DFT results

Ni2GeO4 (Fd-3m), +1.6% biaxial strain in the (001) plane by r2SCAN meta-GGA -> hole conductivity effective mass (directional harmonic mean) 1.506 m0, largest single-site spin moment (m_max) 1.656 μB [lab value: unstrained Ni2GeO4 (cubic, Fd-3m): ordered moment 2.2 μB (for Ni, 4.2 K)]
rock-salt yttrium monoantimonide, lattice parameters set to YBi values by MACE-MPA-0 (machine-learned potential) (remark: without LO-TO splitting) -> highest phonon wavenumber at q = 0 (without LO–TO splitting) 125 cm-1
V10NiSnSb4 (I422) by DFT (PBE) -> largest single-site spin moment (m_max) 0.000 μB
strontium titanium vanadium oxide (Sr2TiVO6) (P4/mmm, No. 123) by HSEsol -> largest single-site spin moment (m_max) 1.038 μB
wurtzite aluminium arsenide by DFT (PBEsol) -> ρ 3.691 g/cm³, lattice constant a 4.009 Å, lattice constant c 6.588 Å, mean bond length between the Al site and its 4 nearest neighbours 2.460 Å [lab value: AlAs (F-43m): density 3.73 g/cm³ (300 K)]
magnesium zinc oxide (Mg3ZnO4) (R-3m, No. 166) by DFT (PBE) -> total-energy difference E − E_R3m -62.16 meV atom⁻¹
HgPNI2 (Amm2, No. 38), external pressure of 3 GPa by DFT-LDA -> hole conductivity effective mass (directional harmonic mean) 0.705 m0
barium aluminum titanium oxide (BaAl2TiO6) (R32, No. 155) by PBE+U -> volume 11.1 Å³/atom
Nb2W3 (I4/mmm) by PET-MAD-S 1.6 (machine-learned potential) -> incompressibility 178 GPa
hafnium molybdenum nitride (HfMo2N3) (Cm, No. 8) by PET-MAD-S 1.6 (machine-learned potential) -> volume 10.7 Å³/atom
lead titanium chloride (PbTiCl6) (R3, No. 146) by vdW-DF2 -> Hill shear modulus 6.91 GPa, aggregate Young's modulus Y (VRH) 18.79 GPa, second-order elastic constant C11 30.86 GPa, second-order elastic constant C12 20.93 GPa, second-order elastic constant C13 15.39 GPa
BiSbS3 (R3m, No. 160), [1-100] axis strained uniaxially by +1.5% by PBE+D3(BJ) -> elastic strain energy 1.194 meV atom⁻¹, stress along the uniaxial loading direction (positive for tension) 1.109 GPa